Computed values

fcc thorium(100)/cubic niobium-germanium(100) was studied in r2SCAN+rVV10, where its interface separation energy equals 3.41 J m⁻², its shortest distance across the interface equals 3.07 angstrom and its V_CPD equals -0.366 eV. Within r2SCAN+rVV10 with HSE06 band edges, the hexagonal LaZn₅(101̄0)/fluorite calcium fluoride (111) interface (remark: this method failed a lab check: a barrier's change between two metals on one substrate) is found to have a ΦBn of 2.12 eV and a ΦBp of 7.37 eV. Within r2SCAN+rVV10 with HSE06 band edges, Pa-3 FeS2(100) on Pm-3m PbTiO3(100) is found to have a valence band offset of FeS₂ with respect to PbTiO₃ of -0.653 eV and a conduction band offset of FeS₂ with respect to PbTiO₃ of -1.12 eV. Within dielectric-dependent PBE0, the amorphous Al₀.₇Ti₀.₃O₁.₆₅/gallium nitride insulator-semiconductor interface (remark: a learned potential made the glass) is found to have a calculated forbidden gap width of the dielectric of 6.06 eV.